The Mg_{Ti} defect in TiMo2Al8 in Cm (1 in 5) was studied in HSE06, where its density of states within about 0.4 eV of the Fermi level equals 0.268 states/eV per atom.